| Compound | Symmetry | Case | Method | Remark | ΔE with respect to the FM-initialized state [meV per V atom] |
|---|---|---|---|---|---|
| tetragonal NaLaVO4 | I4mm | no spin | DFT (LDA) | doubtful: it includes the strain energy of another functional's geometry | 22.03 |
| orthorhombic WVO4 | Cmmm | spins alternating (110) planes | DFT-r2SCAN | doubtful: it includes the strain energy of another functional's geometry | -7.73 |
| hexagonal SbVSe4 | P-6m2 | spins alternating (0001) planes | SCAN | doubtful: it includes the strain energy of another functional's geometry | 15.87 |
| BaVSe3 | P63/mmc | spins alternating (0001) planes | DFT-PBEsol | doubtful: it includes the strain energy of another functional's geometry | 25.86 |
| HfVO4 | Pc | spins alternating (001) planes | RPBE | doubtful: it includes the strain energy of another functional's geometry | 39.01 |
| PbVO3 | P4mm | no spin | optB86b-vdW | doubtful: it includes the strain energy of another functional's geometry | -235.6 |
| monoclinic VSeO4 | P21/c | no spin | DFT-PBEsol | - | 18.31 |
| monoclinic HfNbV2O8 | P2 | no spin | DFT-r2SCAN | doubtful: it includes the strain energy of another functional's geometry | 657.9 |
| rutile VO2 | P42/mnm | spins alternating (001) planes | DFT (LDA) | doubtful: it includes the strain energy of another functional's geometry | 21.05 |
| cubic V6GaSn | Pm-3 | spins alternating (111) planes | DFT-PBE | doubtful: it includes the strain energy of another functional's geometry | 1.82 |
| orthorhombic WHfV2O8 | Cmmm | spins alternating (001) planes | vdW-DF | doubtful: it includes the strain energy of another functional's geometry | 150.5 |
| Hf2VN3 | Immm | no spin | DFT-PBE | doubtful: it includes the strain energy of another functional's geometry | 71.64 |
| orthorhombic HfV2O6 | C222 | no spin | rSCAN | doubtful: it includes the strain energy of another functional's geometry | 264.0 |
| VNbO4 | Cmmm | spins alternating (001) planes | PBE+U | doubtful: it includes the strain energy of another functional's geometry | 314.3 |
| cubic SrVO3 | Pm-3m | no spin | DFT-PBE | doubtful | 14.00 |
| hexagonal SbVS4 | P-6m2 | no spin | DFT (LDA) | doubtful: it includes the strain energy of another functional's geometry | -33.84 |
| tetragonal CaVS3 | P4mm | no spin | DFT-PBE | doubtful | 115.0 |
| monoclinic V2TaNbO8 | Pm | no spin | DFT-PBE | doubtful: it includes the strain energy of another functional's geometry | 369.4 |
| spinel Mg2VO4 | - | no spin | LAK | doubtful: it includes the strain energy of another functional's geometry | 499.1 |
| A15 V3Al | - | no spin | DFT-PBEsol | doubtful: it includes the strain energy of another functional's geometry | -0.22 |
| tetragonal TaVO4 | P-421m | no spin | DFT (LDA) | doubtful: it includes the strain energy of another functional's geometry | 273.1 |